DD-PBE0 run on interstitial Cl in non-crystalline In-Ga oxide of metal ratio In:Ga = 1:5, site where it relaxes to chloride at q = -1, with a Cl–Ga bond of 2.51 Å and a Cl–In bond of 2.64 Å, Fermi level at the CBM, referenced to ½Cl2 (remark: a learned potential made the glass; not checked against measurements; one site in one model) finished: formation energy in charge state -1 = -1.15 eV
RPBE//rev-vdW-DF2 run on atomic Al adsorbed on Rh(111) (remark: the same calculation in rev-vdW-DF2 missed its lab check) finished: formation energy referenced to solid Al = -0.75 eV